{"compound": "SrAu3Sn3(001) surface", "space_group": "Pmmn", "system": "9.5 Å film", "method": "SOGGA", "remark": "doubtful: it includes the strain energy of another functional's geometry", "surface formation energy [J m⁻²]": 0.67}
{"compound": "TaWCo4(10-10) surface", "space_group": "P-3m1", "system": "4.0 Å film", "method": "PBEsol", "surface formation energy [J m⁻²]": 3.25}
{"compound": "Rb2NiS2", "space_group": "Immm", "system": "(100) surface, 10.3 Å film", "method": "HSE06", "remark": "doubtful: it includes the strain energy of another functional's geometry", "surface formation energy [J m⁻²]": 0.74}
{"compound": "CeIr2Sn2(100) surface", "space_group": "P4/nmm", "system": "4.4 Å film", "method": "HISS", "remark": "doubtful: it includes the strain energy of another functional's geometry", "surface formation energy [J m⁻²]": 1.16}
{"compound": "CuBSSe(010) surface", "space_group": "Cc", "system": "10.8 Å film", "method": "HSE06", "surface formation energy [J m⁻²]": 0.29}
{"compound": "Mg2SeTe(110) surface", "space_group": "P4/mmm", "system": "8.6 Å film", "method": "HSEsol", "remark": "doubtful: it includes the strain energy of another functional's geometry", "surface formation energy [J m⁻²]": 0.31}
{"compound": "La4CSe3(110) surface", "space_group": "P2/c", "system": "10.7 Å film", "method": "BLYP", "remark": "doubtful: it includes the strain energy of another functional's geometry", "surface formation energy [J m⁻²]": 0.60}
{"compound": "IrRhNi2Al4(110) surface", "space_group": "P4/mmm", "system": "8.3 Å film", "method": "HSE06", "remark": "doubtful: it includes the strain energy of another functional's geometry", "surface formation energy [J m⁻²]": 1.84}
{"compound": "Mn2Co2SiGe(11-20) surface", "space_group": "P-6m2", "system": "7.9 Å film", "method": "PBEsol", "surface formation energy [J m⁻²]": 2.16}
{"compound": "CaZnP", "space_group": "C2/m", "system": "(110) surface, 14.9 Å film", "method": "PET-OMAD-S (machine-learned potential)", "surface formation energy [J m⁻²]": 1.01}
{"compound": "Au2Cu3InSn6(10-10) surface", "space_group": "P-3m1", "system": "3.7 Å film", "method": "WC", "remark": "doubtful: it includes the strain energy of another functional's geometry", "surface formation energy [J m⁻²]": 0.62}
{"compound": "V5Sb4(110) surface", "space_group": "I4/m", "system": "13.8 Å film", "method": "r²SCAN+D3(BJ)+SOC", "remark": "doubtful: it includes the strain energy of another functional's geometry", "surface formation energy [J m⁻²]": 0.89}
{"compound": "CaCu9Cd2(100) surface", "space_group": "P4/mbm", "system": "12.4 Å film", "method": "LDA", "remark": "doubtful: it includes the strain energy of another functional's geometry", "surface formation energy [J m⁻²]": 1.92}
{"compound": "Cu2Al(10-10) surface", "space_group": "P-3m1", "system": "3.6 Å film", "method": "HISS", "remark": "doubtful: it includes the strain energy of another functional's geometry", "surface formation energy [J m⁻²]": 1.63}
{"compound": "ZrOsAs(10-10) surface", "space_group": "P-62m", "system": "22.7 Å film", "method": "PBEsol", "surface formation energy [J m⁻²]": 2.31}
{"compound": "Cr2WMoN4(11-20) surface", "space_group": "P-6m2", "system": "4.2 Å film", "method": "PBEsol", "surface formation energy [J m⁻²]": 2.76}
{"compound": "Nb5Te4(110) surface", "space_group": "I4/m", "system": "21.8 Å film", "method": "SOGGA", "remark": "doubtful: it includes the strain energy of another functional's geometry", "surface formation energy [J m⁻²]": 0.57}
{"compound": "Y6CoCu5", "space_group": "Immm", "system": "(001) surface, 14.4 Å film", "method": "r²SCAN", "surface formation energy [J m⁻²]": 1.11}
{"compound": "PrCu2Sn2(100) surface", "space_group": "P4/nmm", "system": "4.4 Å film", "method": "MACE-MPA-0 (machine-learned potential)", "surface formation energy [J m⁻²]": 0.80}
{"compound": "Y3Ag2Al(110) surface", "space_group": "P4/mmm", "system": "5.0 Å film", "method": "PBEsol", "surface formation energy [J m⁻²]": 1.18}
{"compound": "MgZrRh(100) surface", "space_group": "P4/nmm", "system": "16.2 Å film", "method": "r²SCAN+D3(BJ)-ATM", "surface formation energy [J m⁻²]": 2.10}
{"compound": "Mg3Se2Te(010) surface", "space_group": "Cc", "system": "19.4 Å film", "method": "HISS", "remark": "doubtful: it includes the strain energy of another functional's geometry", "surface formation energy [J m⁻²]": 0.44}
{"compound": "Fe2CoPdNi2(100) surface", "space_group": "C2/m", "system": "7.5 Å film", "method": "MACE-MPA-0 (machine-learned potential)", "surface formation energy [J m⁻²]": 1.99}
{"compound": "La3Ni4Ga2(010) surface", "space_group": "C2/m", "system": "6.3 Å film", "method": "PBEsol", "surface formation energy [J m⁻²]": 1.33}